crystal & space group & system & functional & remark & result & experiment \\
\hline
8H-ZnS & P63mc & -4.5% biaxial strain in the (0001) plane, other dimensions held & PBEsol & - & mean nearest-neighbour distance 2.251 Å; shortest S–X distance (X in the first shell) 2.250 Å; longest S–X distance (X = first-shell neighbor) 2.260 Å & - \\
monoclinic Cd$_2$SSe & Cm & - & vdW-DF-C09 & - & computed band gap E$_g$ 0.83 eV & - \\
Hf4S7Se & Pm & - & PBE+D3(BJ) & - & hole conductivity effective mass (directional harmonic mean) 0.324 m0 & - \\
Mo2CSi & R-3m & - & revTPSS & - & D(E) averaged from about 0.2 eV below to about 0.2 eV above E$_F$ 0.772 states/eV per atom; average Fermi velocity 3.924 10⁵ m/s & - \\
trigonal InGa$_3$Al$_2$As$_6$ & P3m1 & - & GFN1-xTB (tight binding) & - & atomic volume 23.5 Å³/atom & - \\
rhombohedral Ta$_2$Nb$_3$P$_5$ & R$\bar{3}$m & - & PBE & - & ΔH$_f$ -0.57 eV/atom & - \\
macedonite (PbTiO$_3$) & - & -1% biaxial strain in the (001) plane & PBEsol & - & lowest ω$_{opt}$(Γ) (< 0 if imaginary) 97.64 cm⁻¹; ε$_∞$ (isotropic average) 6.930; directionally averaged long-wavelength refractive index 2.632; signed birefringence (n$_ε$ − n$_ω$) -0.107 & unstrained PbTiO3 (P4mm): electronic permittivity 7 (300 K); unstrained PbTiO3 (tetragonal, P4mm): refractive index 2.75 (at 589 nm) \\
orthorhombic Co$_2$NiCu & Pmm2 & - & r2SCAN & - & D(E) averaged from about 0.2 eV below to about 0.2 eV above E$_F$ 0.842 states/eV per atom; average Fermi velocity 3.210 10⁵ m/s; spin polarization P close to the Fermi level -67.40 %; highest spin moment of any atom 1.919 Bohr magnetons & - \\
tetragonal Ce$_2$RuBiO$_6$ & P4/mmm & - & PBEsol & doubtful & ΔH$_f$ -1.63 eV/atom & - \\
tetragonal Ga$_4$P$_3$As & P$\bar{4}$m2 & -2.4% biaxial strain in the (001) plane & PBEsol & - & strain energy per atom 10.51 meV atom⁻¹; average in-plane stress (tensile positive) -3.405 GPa & - \\
monoclinic Al$_4$SbPAs$_2$ & Pm & -0.75% uniaxial strain along [001] & PBEsol & - & atomic volume 23.7 Å³/atom & - \\
orthorhombic La$_2$Co$_3$ & Cmce & +1.6% uniaxial strain along [001] & PBEsol & - & longest Co–X distance (X = first-shell neighbor) 2.419 Å; avg. transverse strain ε$_T$ -0.703 % & - \\
monoclinic TiNiP$_2$S$_6$ & C2 & - & rev-vdW-DF2 & - & atomic volume 19.0 Å³/atom & - \\
tetragonal GeSi$_4$C$_5$ & I$\bar{4}$m2 & +2.4% biaxial strain in the (001) plane, other dimensions held & LDA & - & electron band mass 0.34 m0 & - \\
tetragonal SrO & P4/nmm & - & PBEsol+D3(BJ) & doubtful & hole conductivity effective mass (directional harmonic mean) 1.414 m0 & - \\
HfSnS$_2$Se$_2$ & - & two-dimensional crystal, +2% uniaxial strain in its plane, at right angles to a shortest lattice vector & HSE06 & doubtful & conduction band minimum below the vacuum level 6.12 eV & - \\